Simulation summary

With DFT (PBEsol), we obtain for the scandium aluminum gallium nitride Sc3Al2Ga2N7 (R3m) a theoretical band gap of 1.07 eV.
With SOGGA11-X, we obtain for CCl2F3I (Cmce) (-1.2% uniaxial deformation along [001]) a theoretical band gap of 5.37 eV.
With BEEF-vdW, we obtain for Cd2GeSiAs4 (P1) a theoretical band gap of 0.00 eV.
Calculations on intermetallic LuNiZn4 (F-43m) with HISS yield a theoretical band gap of 0.00 eV.